Crystal, Symmetry, Case, Functional, Remark, Result
Tl2GeSe3, P-1, "N on Se's site, site 2i at 0.22 0.97 0.49, in the growth that favours it most", r2SCAN+rVV10 with HSE06 band edges, further charges may be stable, formation energy with Fermi level in mid gap 2.31 eV
beta-Zn2P2O7, -, H interstitial (H_i), r2SCAN with HSE06 band edges, -, transition level above valence band (+1/-1) 3.93 eV; transition level below conduction band (+1/-1) 2.00 eV